[LDA] rhombohedral ordered Ga0.6In0.4Sb (R3m, rhombohedral), (11-20) face, 4.4 Å thick layer (remark: doubtful: it includes the strain energy of another functional's geometry): surface energy = 0.50 J/m²
[PBE] orthorhombic Al4TaTi (Amm2, orthorhombic), (010) face, 3.9 Å thick layer: surface energy = 1.82 J/m²
[r2SCAN] orthorhombic TiHfN (Cmmm, orthorhombic), (100) face, 10.4 Å thick layer (remark: doubtful: it includes the strain energy of another functional's geometry): surface energy = 2.23 J/m²
[PET-OMat-S (machine-learned potential)] tetragonal AgTiHf (I4mm, tetragonal), (100) face, 7.7 Å thick layer: surface energy = 1.78 J/m²